Computed values

Calculations on TiRuIrAl (space group P4mm) with PBE yield a softest optical mode frequency at q = 0 (negative if unstable) of 138.0 cm^-1.
Calculations on MoCrC2 (space group No. 166) with SevenNet-l3i5 (machine-learned potential) yield a softest optical mode frequency at q = 0 (negative if unstable) of -157.5 cm^-1.
With PBE, we obtain for MgSnN2 (magnesium tin nitride) (space group No. 156) (same cell size and shape as MgGeN2) a softest optical mode frequency at q = 0 (negative if unstable) of 93.51 cm^-1.
Measurements on unstrained ZrO2 (phase not stated) find an electronic permittivity of 4.8 (refractive index squared), a refractive index of 2.19 and a size of the birefringence of 0.07. Calculations on anatase-type ZrO2 (space group I41/amd) (+2% biaxial strain in the (001) plane) with PBEsol yield a softest optical mode frequency at q = 0 (negative if unstable) of 137.4 cm^-1, a one-third of the trace of the high-frequency dielectric tensor of 4.500, a directionally averaged long-wavelength refractive index of 2.121 and a birefringence n∥ − n⊥ relative to the optic axis of -0.040.
With PBEsol, we obtain for ReLa2O5 (space group No. 85) a softest optical mode frequency at q = 0 (negative if unstable) of 66.63 cm^-1.
Calculations on Ga2InAl5Sb2As6 (space group No. 6) with PET-MAD-S 1.6 (machine-learned potential) yield a softest optical mode frequency at q = 0 (negative if unstable) of 40.70 cm^-1.
With PET-OMat-S (machine-learned potential), we obtain for Ti4Ni3P8 (space group P-4m2) a softest optical mode frequency at q = 0 (negative if unstable) of 71.34 cm^-1.
With r2SCAN, we obtain for Na3As-type trirubidium arsenide a softest optical mode frequency at q = 0 (negative if unstable) of 35.85 cm^-1.
With PET-OMat-S (machine-learned potential), we obtain for Ni2GdGe2 (space group No. 139) a softest optical mode frequency at q = 0 (negative if unstable) of 62.80 cm^-1.
Calculations on graphite (carbon) (space group No. 194) ((0001) in-plane biaxial strain of +3%, no out-of-plane cell relaxation) with vdW-DF (remark: doubtful) yield a softest optical mode frequency at q = 0 (negative if unstable) of 28.00 cm^-1.
With PBEsol, we obtain for an atomically thin sheet of HfS2 (hafnium(IV) sulfide) (-1.5% equibiaxial in-plane strain) a softest optical mode frequency at q = 0 (negative if unstable) of 151.8 cm^-1.
Calculations on YScN2 (space group No. 123) with PBE yield a softest optical mode frequency at q = 0 (negative if unstable) of -145.2 cm^-1.
Calculations on Ga3PAs2 (space group No. 8) (+2% uniaxial deformation along [010], cell otherwise fixed) with MACE-MPA-0 (machine-learned potential) yield a softest optical mode frequency at q = 0 (negative if unstable) of 67.79 cm^-1.
Calculations on rock-salt gallium mononitride (space group No. 225) (biaxial ε∥ = -3%, (001) plane) with LDA yield a softest optical mode frequency at q = 0 (negative if unstable) of -156.4 cm^-1.
Calculations on KBiSn2O6 (space group P4/mmm) with MACE-MPA-0 (machine-learned potential) yield a softest optical mode frequency at q = 0 (negative if unstable) of -144.5 cm^-1.
Calculations on Y2InN3 (space group Immm) with PBE yield a softest optical mode frequency at q = 0 (negative if unstable) of 97.48 cm^-1.
With Stillinger-Weber (force field), we obtain for Cd5SSe2Te2 (space group No. 160) a softest optical mode frequency at q = 0 (negative if unstable) of 35.18 cm^-1.
Calculations on AuPd2 (space group No. 71) with PBE yield a softest optical mode frequency at q = 0 (negative if unstable) of 97.32 cm^-1.
With r²SCAN+D3(BJ), we obtain for SiCl3 (space group No. 12) (sheared by +4.5% between the [010] and [100] axes) a softest optical mode frequency at q = 0 (negative if unstable) of 28.84 cm^-1.
Calculations on Li4Nb3Ti (space group No. 229) (biaxial ε∥ = -3%, (111) plane) with PBEsol yield a softest optical mode frequency at q = 0 (negative if unstable) of 47.09 cm^-1.
Calculations on NbGaPb2O6 (space group No. 123) with PBEsol yield a softest optical mode frequency at q = 0 (negative if unstable) of -125.0 cm^-1.
Calculations on HgMgSeTe (space group Pmm2) with LDA yield a softest optical mode frequency at q = 0 (negative if unstable) of 24.91 cm^-1.
Calculations on HgZnTe2 (space group No. 160) (biaxial ε∥ = +2%, (0001) plane) with LDA+U yield a softest optical mode frequency at q = 0 (negative if unstable) of 27.70 cm^-1.
With GFN1-xTB (tight binding), we obtain for In6P5As (space group No. 21) (biaxial ε∥ = -0.8%, (001) plane) a softest optical mode frequency at q = 0 (negative if unstable) of 42.78 cm^-1.
Calculations on Cd3SSeTe (space group No. 8) with PET-OMAD-S+D3(BJ) (machine-learned potential) yield a softest optical mode frequency at q = 0 (negative if unstable) of 19.88 cm^-1.
With PBE, we obtain for cubic plumbous fluoride (remark: doubtful) a softest optical mode frequency at q = 0 (negative if unstable) of 111.7 cm^-1.
Calculations on ZnCd3S4 (space group No. 156) (same cell size and shape as Cd3ZnSe4) with Stillinger-Weber (force field) yield a softest optical mode frequency at q = 0 (negative if unstable) of 59.56 cm^-1.
Calculations on In4GaP4As (space group Imm2) with MACE-MPA-0 (machine-learned potential) yield a softest optical mode frequency at q = 0 (negative if unstable) of 50.59 cm^-1.
With SCC-DFTB (tight binding), we obtain for R8 Si (space group R-3) (+1% biaxial strain in the (0001) plane) a softest optical mode frequency at q = 0 (negative if unstable) of 137.3 cm^-1.
Calculations on cubic dimagnesium stannide (sheared by +3% between the [001] and [110] axes) with optB88-vdW (remark: doubtful: differences from other cells or methods may come from unequal k-meshes, smearings or other settings) yield a softest optical mode frequency at q = 0 (negative if unstable) of 179.3 cm^-1.
With PET-OMat-S (machine-learned potential), we obtain for In3PAsSb (space group No. 156) a softest optical mode frequency at q = 0 (negative if unstable) of 30.93 cm^-1.
Calculations on In4Sb3P (space group No. 215) with MACE-MPA-0 (machine-learned potential) yield a softest optical mode frequency at q = 0 (negative if unstable) of 43.96 cm^-1.